## the reaction Ni(CH2CHCH2)(Cp)* → Ni(CH2CHCH2)* + (Cp)* on Ni/Si-terminated NiSi(111) precovered with 7.8 Ni per nm², 1.16 nm² cell
harmonic transition-state theory on r2SCAN+rVV10//rev-vdW-DF2 results
remark: the same calculation in rev-vdW-DF2 missed its lab check on clean surfaces' barriers; only an estimate, as no saddle converged; may be too fast, as any rise to the separated fragments isn't counted
log10 of the reactive sticking coefficient at 300 °C: 0.0

## clean amorphous InGaZnO4 after addition of HCl at 7.7 nm⁻², recoil ejection of GaCl from the surface, kick along the outward normal to the group GaCl as a whole with ligands that it shared with its neighbours, which has 3 Ga-O, 1 Ga-Cl and 1 Cl-Zn bonds to the surface and whose Ga lies 4.11 Å below the highest atom, 1.16 nm² cell at 0 K
r2SCAN molecular dynamics results
remark: not checked against measurements; may be off, as the trajectory didn't conserve energy well; a learned potential made the glass
estimated asymptotic outward kinetic energy of GaCl2(OH) for an initial recoil energy of 12.54 eV: 0.41 eV

## Si0.5Ge0.5(100), dimers OH-terminated on Si and H-terminated on Ge, alternating sides along the row, band of the Mo-Cl stretch of Cl bonded to Mo (mixed with the skeletal bend at Mo bonded to Cl and three O; one mode per cell) at the reacting site after the step O-H* + MoO2Cl2 → O-MoO2Cl* + HCl, 1.2 nm² supercell
rev-vdW-DF2 results
remark: one random arrangement of the alloy; the product may have lower forms
vibrational frequency in the harmonic approximation: 443 cm^-1

## an O vacancy near the interface of SiO2 on 4H-SiC(1-100), 4.4 Å into the amorphous SiO2 from interface 1, at a site bonded to 2 Si
HSE results
remark: one site in one model; a metastable level; this method missed its lab check
vertical charge transition level (charge +2 to +1) above the valence-band maximum of 4H-SiC: 3.21 eV
Franck-Condon relaxation energy in charge state +1 after the vertical transition from +2: 2.02 eV
vertical charge transition level (charge +1 to +2) above the valence-band maximum of 4H-SiC: -0.03 eV
Franck-Condon relaxation energy in charge state +2 after the vertical transition from +1: 1.22 eV
mass-weighted distortion ΔQ (+2/+1): 2.7 amu^½ Å

## α-quartz SiO2(10-10) (7.6 vicinal silanols nm⁻²), band of the antisymmetric deformation of CH3 bonded to Si (6 modes per cell) at the reacting site after the step O-H* + SiMe3(NMe2) → O-SiMe3* + HNMe2, 1.3 nm² supercell
r2SCAN+rVV10 results
remark: such values missed their lab check in r2SCAN+rVV10; the product may have lower forms
intensity-weighted ⟨ν̃_harm⟩: 1452 cm^-1
harmonic vibrational frequency upon H-to-D isotopic substitution: 1048 cm^-1

## bare Co(0001), ordered monolayer of the alcohol C10H5F17O (R-OH → RO* + ½ H2, R = 1H,1H,2H,2H-perfluorodecyl), 3.81 molecules per nm², 2 per cell
rev-vdW-DF2 results
number of gauche defects in the tails: 0 per cell
mean molecule–substrate bond count: 3 per molecule
average O(molecule)–Co(surface) bond distance: 1.99 Å

## hexagonal La2O3, F_O, oxygen site having 6 lanthanum neighbours, mean distance 2.73 Å, excess of spin-up over spin-down worth 1 μB at charge 0 and 0 μB at charge -1, charge -1 relaxed to a metastable form
HSE results
total mass-weighted distortion ΔQ (0/-1): 2.43 amu^½ Å
ΔR_max between charge states 0 and -1: 0.08 Å

## reaction CH3C(C)NCCH2* → CH3CC* + CH2CN* on Al/Cu-terminated η2-CuAl(001) (axes b < c < a)
harmonic transition-state theory on r2SCAN+rVV10//rev-vdW-DF2 results
remark: the same calculation in rev-vdW-DF2 missed its lab check on barriers
log10 of the forward rate constant in s⁻¹ at 200 °C: -0.6
log10 of the forward rate constant in s⁻¹ at 300 °C: 2.1
log10 of the forward rate constant in s⁻¹ at 400 °C: 3.9
common logarithm of the rate constant of the back reaction in s⁻¹ per site, at 300 °C and unit coverages: 0.3

## Al(CH3)3* → Al(CH3)2* + CH3* step on a mixed Al/Co-terminated CoAl(110) slab carrying 6.6 co-adsorbed CH3 per nm² beforehand, 0.91 nm² surface supercell
r2SCAN+rVV10//rev-vdW-DF2 results
remark: the same calculation in rev-vdW-DF2 missed its lab check on clean surfaces' barriers; the layer rearranges into a higher form than its reference, and a lower one may exist; an adsorbed state may be short-lived; only an estimate, as no saddle converged; the slab's lower magnetic state isn't used; DFT didn't follow the whole path
ETS − E(separately adsorbed products): 1.46 eV

## diamond-cubic Ge (space group Fd-3m), C on Ge's site next to a vacancy of Ge, at the measured lattice, charge -1, spin 1/2, about Cs symmetry
DD-PBE0 on HSE06 geometries results
remark: sensitive to the k-mesh
sum of C atomic spin populations: 0.45 electrons
sum of Ge atomic spin populations: 0.55 electrons

## splitting of surface-bound CH3CH2I into surface-bound CH2CH2I and H on the molybdenum (110) surface already carrying 2.3 cyclopentadienyl ligands per square nanometer, 1.75 nm² surface supercell
r2SCAN+rVV10//rev-vdW-DF2 results
remark: the same calculation in rev-vdW-DF2 missed its lab check on clean surfaces' barriers; any barrier to entering the layer is left out; the saddle is mainly another motion than the bond's breaking; further bonds break past the saddle
transition-state energy referenced to the vapour-phase reactant: -1.25 eV

## clean m-HfO2(001), surface Hf atom (bonded to 4 O and 3 H, and to B of the adsorbate; 0.8 Å below the adsorbate-free surface's top heavy atom) beside reacted B2H6 (split into BH2 (on Hf and O) and BH4 (on Hf)), at a coverage of 0.95/nm²
r2SCAN ΔSCF on r2SCAN+rVV10 geometries results
remark: its lab check passed, but had no case like this; the surface is metastable, as it has a lower form; its calibration, in a metal, may not carry over; other products may be lower; less sure for a transition metal in a compound
BE(Hf 4f7/2) relative to E_vac of the surface prior to adsorption (single-line experimental calibration): 21.97 eV

## oxygen interstitial near the interface between monoclinic ZrO2(001) and amorphous SiO2, 3.6 Å into the monoclinic ZrO2 from interface 1, bonded to 1 O + 3 Zr at charge +2, bonded to 3 Zr at charge -2, Fermi level at the VBM of monoclinic ZrO2, against O2 molecules
HSE results
remark: one site in one model; includes a wider rearrangement of the stack; the defect moves or rebonds away from this site; its depth differs with its charge; not checked against measurements
ΔEf, charge state -2: 5.05 eV

## amorphous In-Ga-Zn oxide (In:Ga:Zn = 2:1:2), O atom (bonded to 2 In and 1 Zn; 2.92 Å from the defect) at interstitial H (charge -1; as a hydroxyl; nearest metals Zn at 2.4 Å, In at 2.5 Å, Zn at 2.6 Å, Zn at 3.0 Å and In at 3.0 Å)
LAK on r2SCAN geometries results
remark: such values missed their lab check; a learned potential made the glass; it may ionize in a larger cell; metals trap two of the electrons, and in HSE06 such forms are almost never as stable as charge +1; includes a lasting rearrangement of the glass
electric quadrupole coupling constant C_Q of the O-17 nucleus: -2.62 MHz

## Ta2Si (space group I4/mcm), isolated [110] wire in vacuum, 0.84 nm in diameter,, wire stoichiometry Ta20Si10, 30 atoms in the 1D unit cell
r²SCAN results
remark: partly reconstructed from the ideal cut; magnetic here, unlike the bulk, perhaps spuriously
average bond length change upon relaxation from the ideal cut: -1.3 %
maximum transverse internuclear separation d_max in the wire: 7.4 Å

## amorphous In-Ga-Zn oxide (In:Ga:Zn = 2:3:1), O atom (neighbours Ga at 1.82 Å (which has 4 O), Ga at 1.85 Å (5 O), In at 2.22 Å (6 O)), defect-free, quenched sample 3, 1 eV broadening, energy scale calibrated to ZnO's measured peak
LAK with a full core hole on r2SCAN geometries results
remark: not checked against measurements; a learned potential made the glass
peak absorption cross section at the oxygen K edge (1st peak out of 2): 0.94 Mb
oxygen K-edge photoabsorption cross section at peak 2 of 2: 0.98 Mb

## additional N atom in a-TaC, one model cell, minimum-energy site, neighbouring Ta atoms at 2.09, 2.10, 2.21, 2.23 and 2.45 Å
r²SCAN results
remark: a most stable site has a host atom moved to another place, and a lower one may have been missed; a learned potential made the glass
Bader charge on N: -1.61 e
approximate partial molar volume of nitrogen (per atom): 1.9 Å3
largest displacement magnitude among host atoms (on C): 2.02 Å

## amorphous Ga-Zn-O with Ga:Zn = 5:1, Ga atom (bonded to 4 O; 3.59 Å from the defect) at an O vacancy holding one H (charge -1; as H on metal; the missing O was bonded to 3 Ga and 1 Zn; nearest metals Ga at 1.6 Å, Ga at 1.7 Å, Ga at 2.3 Å, Zn at 2.6 Å and Ga at 3.4 Å)
r²SCAN results
remark: such values missed their lab check; a learned potential made the glass; metals trap two of the electrons
NQCC C_Q for Ga-71: 31.1 MHz
electric-field-gradient (EFG) asymmetry η: 0.11

## Ruddlesden-Popper Sr4Hf3O10, (001) film at -2% biaxial strain, space group P21/c, the ideal Ruddlesden-Popper cell's axes a ≤ b, single domain at 0 K and fixed strain
LDA results
remark: not checked against measurements; the Ruddlesden-Popper cell can't hold tilts that may lower it
lowest principal value of the static dielectric constant κ: 18.3
median eigenvalue of the static permittivity tensor εs: 25.3
ε_static (largest eigenvalue): 35.6

## the aqueous cleavage of the Si-Sb bond of Si(OH)3-SbH2 (a cluster model of antimony-doped silicon) by HF, 3 further explicit waters, etchant at 1 mol/L, associative path
r2SCAN-D4/SMD//B3LYP-D4 results
remark: this method missed its lab check
Gibbs free energy of association of the separated reactants into the reactant complex at 25 °C: 14.9 kJ mol⁻¹
Gibbs activation energy ΔG‡ of TS1 measured from the separate reactants (2 H transfers with formation of the Si-F bond, 25 °C): 46.5 kJ mol⁻¹
ΔG of the first intermediate (adduct) vs. separated reactants at 25 °C: 31.2 kJ mol⁻¹
ΔG_TS2 relative to the free reactants (Si-Sb breaking, T = 25 °C): 40.5 kJ mol⁻¹
second-intermediate free energy referenced to the free reactants (bond broken, entering group bonded to the centre, 25 °C): 8.4 kJ mol⁻¹
TS3 free energy referenced to the free reactants (H transfer, 25 °C): 5.2 kJ mol⁻¹

## Si dangling bond back-bonded to three Si atoms near the Al2O3/Si(001) interface, 0.5 Å into the Si from interface 2, the lower (001) face of Si against Al2O3, total charge 0, reaction: Si-H + HF → Si-F + H2
HSE results
remark: one path at one site in one model; not checked against measurements
activation energy of the forward reaction: 1.38 eV
ETS − EFS: 1.90 eV
reaction energy: -0.52 eV

## pristine anatase TiO2(101), ordered monolayer of the thiol C6H5F9S (R-SH → RS* + H*, R = 1H,1H,2H,2H-perfluorohexyl, H* on a surface anion)
rev-vdW-DF2 results
remark: this kind of calculation missed its lab check; at one density or more, protons moved, so the layer isn't quite the equation's product
packing density with the lowest energy per molecule among 2.07, 2.58 and 3.45: 2.58 molecules/nm²

## reaction Sc(Me-amd)Cp2* + H* → Sc(Me-amd)(Cp)* + CpH* on Al/Sc-terminated Al3Sc(111) precovered with 6.9 H per nm², 2.03 nm² cell, Me-amd: N,N'-dimethylacetamidinate
harmonic transition-state theory on RPBE//rev-vdW-DF2 results
remark: the layer rearranges into a higher form than its reference, and a lower one may exist; the search may have missed a lower arrangement of the layer; the barrier may be too low, as DFT didn't follow the whole path; DFT didn't follow the whole path; the saddle is mainly another motion than the bond's breaking; may be too fast, as any rise to the separated fragments isn't counted
common logarithm of the rate constant of the forward reaction in s⁻¹ per site, at 200 °C and unit coverages: -3.2
common logarithm of the rate constant of the forward reaction in s⁻¹ per site, at 300 °C and unit coverages: -0.4
common logarithm of the rate constant of the forward reaction in s⁻¹ per site, at 400 °C and unit coverages: 1.6

## vitreous LaAlO3, reaction Al-O + H2 → Al-H + H-O of one molecule with one Al-O bond, at one 1.76 Å bond between the attacked Al (bonded to 4 O) and the leaving O (bonded to 1 Al and 3 La, at 84°, 123° and 131° to the bond), selected for its low transition state
PBE0-D3(BJ) on r2SCAN+rVV10 geometries results
remark: not checked against measurements; a learned potential made the glass; other bonds change too; the search is unsure in glasses with a metal
ΔE(free molecule + empty glass → pre-reaction complex): 0.08 eV